With LDA, we obtain for polar orthorhombic (Pca21) Hf0.5Zr0.5O2 ((111) thin film under 0% biaxial strain, one quasirandom Hf16Zr16O64 supercell) (remark: not checked against measurements) a unit-cell parameter a of 5.197 Å, a unit-cell dimension along the b axis of 4.998 Å and a unit-cell parameter c of 5.014 Å.
Calculations on the gas-phase reaction Ir(cod)Cp → IrCp + cod (cod: 1,5-cyclooctadiene) with rev-vdW-DF2//PBE0-D3(BJ) (remark: not checked against measurements) yield a molar reaction enthalpy at 298 K of 496.0 kJ mol⁻¹.
Calculations on Y-doped polar orthorhombic Hf0.5Zr0.5O2 (Pca2₁) with Y on 6.25% of cation sites and charge-compensating vacancies on 1.56% of O sites ((111) film, -3% biaxial strain, Hf15Zr15Y2O63 SQS cell, single domain, axis 1 = long axis, axis 3 ∥ P (fluorite reference)) with LDA (remark: not checked against measurements) yield an effective piezoelectric coefficient d33,f of a clamped film along the film normal of -4.83 pm/V.
Calculations on polar orthorhombic (Pca21) Hf0.5Zr0.5O2 with Be on 6.25% of the cation sites and compensating vacancies on 3.12% of the O sites (stress-free, one quasi-random Hf15Zr15Be2O62 cell) with HSE06 (remark: not checked against measurements) yield an arithmetic mean of the Voigt and Reuss bulk moduli of 198 GPa and an isotropic aggregate shear modulus, (GV + GR)/2 of 92 GPa.
With RPBE//rev-vdW-DF2, we obtain for the CCCC adsorbate on the Al/Rh-terminated RhAl(110) facet (remark: the same calculation in rev-vdW-DF2 missed its lab check) a formation energy with CH4(g) and H2(g) as reference states of 9.16 eV.
Calculations on gaseous ZrF4(NMe3) (name: tetrafluoro(trimethylamine)zirconium) with ωB97M-V without VV10//ωB97X-D3(BJ) (remark: not checked against measurements) yield a rotationally averaged electronic polarisability in the static limit of 12.3 Å³.
With rev-vdW-DF2//r²SCAN+rVV10, we obtain for the etch step (*O)(*Si)(*SiH)SiH + F2(g) → (*O)(*Si)SiHF + *SiHF (F2 breaking the Si-Si dimer bond; O inserted in one of its back bonds) on Si(100)-(2×1), with one H on each dimer atom (1.18 nm² cell) (remark: not checked against measurements) a ΔE_rxn (separated reactants → product) of -7.94 eV and a product energy relative to the isolated reactants, at the most favourable site found of -8.03 eV.
Calculations on octafluorocyclobutane adsorbed on bare Rh(111) (coverage 1.01 per nm², intact) with r²SCAN+rVV10 yield a shortest nonbonded F···Rh distance between adsorbate F and surface Rh of 3.00 Å and a largest C-F bond length change upon adsorption of 0.011 Å.
With r²SCAN+rVV10, we obtain for wurtzite Al0.67Sc0.33N with 8.33% B on the cation sublattice ((0001) film, biaxial strain ε = -1%, one Al28Sc16B4N48 quasirandom cell, lowest-lying unconstrained +P to −P path found, 48 f.u.) (remark: not checked against measurements) a ferroelectric switching barrier of 52.0 meV per formula unit.
With scalar-relativistic LDA, we obtain for an isolated system of one neutral molybdenum atom and one neutral cesium atom (lowest-energy state found, with respect to the isolated atoms) (remark: not checked against measurements) an E_int at R = 2.4 Å of 0.107 eV, an E_int at R = 2.6 Å of -0.428 eV, an E_int at R = 2.8 Å of -0.753 eV and an E_int at R = 3 Å of -0.971 eV.
With r2SCAN, we obtain for N on O's site in amorphous Ga-Zn oxide (Ga:Zn = 1:5) (at an O site originally bonded to Zn at 1.90 Å, Zn at 1.95 Å, Zn at 1.99 Å, Zn at 2.06 Å, Fermi level at the conduction band minimum, against ½N2 and ½O2) (remark: a learned potential made the glass; not checked against measurements, and a related check on crystals missed; one site in one model; the holes would rather be in the valence band) a formation energy in charge state +1 of 5.75 eV.
Calculations on a C atom (bonded to O and Co; one of 6 alike) of intact adsorbed dicobalt hexacarbonyl tert-butylacetylene on p(2×2)-O/Ir(111) (0.25 ML, fcc hollow) (0.98 nm⁻² coverage) with PBEsol ΔSCF on r²SCAN+rVV10 geometries (remark: not checked against measurements; at best metastable, as a reacted form is lower) yield a core-level C 1s binding-energy shift (relative to C bonded to O and Co in gaseous CCTBA, after adding the adsorbate-free surface's work function) of -1.14 eV.
Calculations on Ni substituting for Si at the (011) twin boundary in C54 TiSi2 (0.88 solute atoms per nm², with a the shortest axis and c the longest) with r2SCAN (remark: not checked against measurements) yield a ΔE_seg, most stable site, referenced to the like site in bulk TiSi2 (negative for binding) of -0.55 eV.
Calculations on a Cl atom occupying an As lattice site (Cl_As) in In3AlAs4 (P-43m) (atomically ordered alloy) with r²SCAN+rVV10 with HSE06 band edges (remark: spin-orbit coupling matters here, and is left out) yield a (0/2+) CTL above the VBM of 0.86 eV and a (0/2+) CTL below the CBM of 0.18 eV.
With rev-vdW-DF2, we obtain for cyclo[C(CHC)CHCHCHCH]_ad → CHCHCHCHCCHC_ad on the (10-11) surface of Ru a length of the breaking C-C bond at the TS of 1.87 Å, a modulus of the imaginary harmonic frequency of the transition structure on a rigid slab of 474 cm-1, a total net Bader charge of the adsorbed species in the TS geometry of -1.16 e and a ZPE correction to the forward barrier of -0.12 eV.
Calculations on dissociative ionization of gaseous LaI2(OH) to LaI2⁺ + OH + 2e⁻ by electron impact with CCSD(T)//ωB97X-D3(BJ) (remark: not checked against measurements) yield a minimum energy thermochemically required for the reaction at 0 K of 11.53 eV.
With ωB97M-V/SMD//B3LYP-D4 with 12 explicit outer waters, we obtain for aqueous [Ge(HPO4)(OH)3]⁻ (tetrahedral, singlet, ligand bound by 1 phosphoryl O, protonated at phosphoryl O; ligand, in any protonation state: phosphate) a net IAO charge on the outer-sphere waters of -0.17 e.
With ωB97M-V//ωB97X-D3(BJ), we obtain for gaseous WOCl4(OH2) (name: aquatetrachlorooxotungsten) a W 5d character of the excess-electron orbital in the relaxed anion of 68 %, a Cl 3p character of the excess-electron orbital in the relaxed anion of 29 % and an rms radius of the added electron's orbital at the anion equilibrium geometry of 1.7 Å.
Calculations on an In atom (with a share of the trapped electrons; neighbours O at 2.07, 2.16, 2.25 and 2.55 Å; nearest metal Ga at 2.57 Å; 5.26 Å from the defect) at interstitial H (charge -1; as a hydroxyl; nearest metals In at 2.6 Å, Ga at 2.7 Å, In at 2.7 Å, In at 3.1 Å and Zn at 3.2 Å) in amorphous mixed oxide of indium, gallium and zinc in the atomic proportions 10:1:1 with r2SCAN (remark: such values missed their lab check, which had only other elements; a learned potential made the glass; metals trap two of the electrons, and in HSE06 such forms are almost never as stable as charge +1; includes a lasting rearrangement of the glass) yield a ¹¹⁵In NQCC (C_Q) of -359 MHz and a ηQ of 0.50.
With RPBE on r²SCAN geometries, we obtain for a Cu atom occupying a Ta lattice site (Cu_Ta) in Ta4N3 (I4/mmm) (ordered alloy, most stable of the symmetry-inequivalent sites) (remark: not checked against measurements) a Cu impurity formation energy, referenced to bulk Cu and bulk Ta of 1.51 eV.
Calculations on one H2 molecule in non-crystalline GeS2 with r²SCAN on r²SCAN+rVV10 geometries (remark: not checked against measurements; a learned potential made the glass; in some cells the top is approximate, as no saddle converged, or one of the path's saddles is unconfirmed, so the barrier may be too low) yield a median permeation barrier over 5 cells (highest point on the lowest-barrier path through the glass, relative to the free gas) of 0.28 eV and an energy barrier for diffusion along the easiest path through the glass (highest point minus lowest-energy site, median of 5 supercells) of 0.29 eV.
Calculations on Ru adsorbed on free-standing single-layer 2H-MoTe2 with rev-vdW-DF2 yield a thermodynamically stable charge state with the Fermi level at mid-gap of 0.00 e.
With rev-vdW-DF2//r²SCAN+rVV10, we obtain for the reaction Ru(tmm)(CO)3 → Ru(tmm)(CO)2* + CO (Ru(tmm)(CO)3 = tricarbonyl(trimethylenemethane)ruthenium) at a full inhibitor layer of benzotriazole (bound by benzotriazole + NH2* → C6H4N3* + NH3; 3.4 per nm²), less one molecule per cell, on amorphous Si3N4 surface with 4.3 NH2 nm⁻² and 4.3 NH nm⁻² (1.16 nm² of surface per supercell) (remark: not checked against measurements; an unconfirmed saddle; its edge-sharing tetrahedra may be unusually reactive; one patch of a glass that a learned potential made; the slab has a lower form) a transition-state energy referenced to the reactants at infinite separation of 1.33 eV, an activation barrier relative to the adsorbed state of 1.94 eV and a change in transition-state energy on inhibition, inhibited minus uninhibited, most favourable site on each surface of 0.34 eV.
Calculations on a C atom (in C2H5; bonded to 3 H and C) of reacted GaEt3 (split into C4H10Ga (on Al and O) and C2H5 (on Al)) on bare α-Al2O3(0001) (coverage 0.73 per nm²) with r²SCAN ΔSCF on r²SCAN+rVV10 geometries (remark: not checked against measurements; other products may be lower) yield a C 1s binding energy shift relative to C bonded to 3 H and C in gas-phase GaEt3 of -1.20 eV, an initial-state part of the C 1s shift (relative to C bonded to 3 H and C in gaseous GaEt3) of -0.32 eV and a final-state (screening) part of the C 1s shift (relative to C bonded to 3 H and C in gaseous GaEt3) of -0.88 eV.